Ba2AuS3 (Immm) / r²SCAN+rVV10 / bulk modulus K 51 GPa
C6H10O (P212121, orthorhombic) / r²SCAN+rVV10 / Pugh's ductility index (B/G) 1.82 / longitudinal sound velocity 3.97 km/s / transverse sound velocity 2.24 km/s / Debye velocity 2.49 km/s / characteristic Debye temperature Θ 374 K / minimum phonon thermal conductivity 1.2 W m-1 K-1
K4NaPu3O12 (C2/m) / r²SCAN+U / hull distance 0.0 meV per atom / density ρ 5.90 g/cc
C10H16N6O4S (P-1, triclinic) / r²SCAN+rVV10 / calculated band gap 4.19 eV
Hf6PtBi2 (P-62m, hexagonal) / DFT (r2SCAN) / Re(ε) at 633 nm -0.24 / dielectric loss factor ε″ at 633 nm wavelength 23
CaZr4S8 (C2/m) / DFT (r2SCAN) / Vzz at the Ca nucleus -2.40 ×10²¹ V/m² / ηQ(Ca) 0.15 / absolute value of eQV_zz/h at the calcium nucleus 2.37 MHz / highest Ca NQR frequency 0.507 MHz
BiCoF6 (P-1, triclinic) / r²SCAN+U / maximum sphere-projected spin moment 3.15 μB
Ni8PdPt6 (C2/m, monoclinic) / DFT (r2SCAN) / net magnetic moment μ 0.63 μB/atom
TaVCo2Ge2 (Pm, monoclinic) / DFT (r2SCAN) / hull distance 13 meV per atom / energy of cohesion 5.38 eV per atom / density ρ 9.50 g/cc / SOC-corrected formation energy -0.411 eV per atom
YAgSiS4 (P21/m, monoclinic) / r²SCAN shifted to the HSE06 gap / direct absorption onset at α = 1 μm⁻¹ 3.35 eV / calculated energy difference ΔE (absorption onset minus band gap) 0.47 eV / direct absorption onset at α = 10 μm⁻¹ 3.98 eV / direct absorption coefficient at 589 nm 0.00 per μm / ideal solar conversion efficiency of a 0.5 micron thick PV cell without phonon-assisted absorption 1.9 %
AgZn8Ga5 (I-4, tetragonal) / DFT (r2SCAN) / n(Ag 4d) per atom summed over filled states 9.8 / normalized first moment of the occupied Ag 4d projected density of states about EF -5.21 eV / n(Zn 3d) per atom summed over filled states 10 / normalized first moment of the occupied Zn 3d projected density of states about EF -7.85 eV / n(Ga 4s) per atom summed over filled states 1.4 / normalized first moment of the occupied Ga 4s projected density of states about EF -6.51 eV
C12H6Br4O4S (C2/c, monoclinic) / r²SCAN+rVV10 / electron DOS mass mde 9.0 mₑ / electron effective density of states (Nc) at 300 K 6.8e+20 cm⁻³ / energy difference between the first and second conduction bands 0.00 eV / hole effective mass 3.6 mₑ / hole DOS mass mdh 6.2 mₑ / valence-band effective DOS at 300 K 3.9e+20 cm⁻³
Zn2Te3O7(TeO3) (Pnma) / r²SCAN shifted to the HSE06 gap / direct absorption onset at α = 1 μm⁻¹ 3.99 eV / calculated energy difference ΔE (absorption onset minus band gap) 0.03 eV / direct absorption onset at α = 10 μm⁻¹ 4.20 eV / direct absorption coefficient at 589 nm 0.00 per μm / ideal solar conversion efficiency of a 0.5 micron thick PV cell without phonon-assisted absorption 0.0 %
TlCuTiTe3 (P21/m, monoclinic) / r²SCAN+rVV10 shifted to the HSE06 gap / calculated energy difference ΔE (absorption onset minus band gap) 0.10 eV / direct absorption onset at α = 10 μm⁻¹ 0.70 eV / direct absorption coefficient at 589 nm 39 per μm / ideal solar conversion efficiency of a 0.5 micron thick PV cell without phonon-assisted absorption 12.1 %
WMnIr2 (I4/mmm) / DFT (r2SCAN) / closest Mn–Ir contact distance 2.71 Å / closest W–Ir contact distance 2.71 Å
Mg4TiN4 (P-1, triclinic) / r²SCAN+SOC / VB spin splitting 0.00 meV / valence-band spin-splitting strength αv 0.00 eV Å / spin-orbit-induced spin splitting in the conduction band 0.00 meV / coefficient α of the linear-in-k spin splitting in the conduction band 0.00 eV Å
Rb2HfTeO6 (Fm-3m, cubic) / DFT (r2SCAN) / closest Te–O contact distance 1.95 Å / closest Hf–O contact distance 2.11 Å / closest Rb–O contact distance 2.87 Å
YCoRh2Ga4 (R-3m, rhombohedral) / DFT (r2SCAN) / (ρλ)_max (worst transport axis) 68.2 ×10⁻¹⁶ Ω m²
C8H5CuN2O2 (P21/c, monoclinic) / r²SCAN+rVV10 shifted to the HSE06 gap / refractive index at 589 nm for light polarized at 8° to a 1.79 / RI at 589 nm (close to the ab-plane normal) 2.25 / nb(589 nm) 2.44
Sc5Rh4Cu (P4/mmm, tetragonal) / DFT (r2SCAN) / enthalpy of formation -0.91 eV per atom
Cs2TiSe4 (C2/m, monoclinic) / r²SCAN+SOC / VB spin splitting 0.00 meV / valence-band spin-splitting strength αv 0.00 eV Å / spin-orbit-induced spin splitting in the conduction band 0.00 meV / coefficient α of the linear-in-k spin splitting in the conduction band 0.00 eV Å
Eu2AlTiO6 (P21/c, monoclinic) / DFT (r2SCAN) / net magnetic moment μ 1.30 μB/atom
Cs2InTiBr6 (C2/m, monoclinic) / hybrid DFT (HSE06) / calculated band gap 2.15 eV
VCr4Al (P4/mmm, tetragonal) / DFT (r2SCAN) / mean net atomic charge of V from Bader analysis 0.50 e / mean net atomic charge of Cr from Bader analysis -0.20 e / mean net atomic charge of Al from Bader analysis 0.31 e